Task: estimate the r²SCAN result for monoclinic AuSTe2 in Cm, monoclinic.
Answer: mean distance between the gold site and the 5 closest atoms 2.777 Å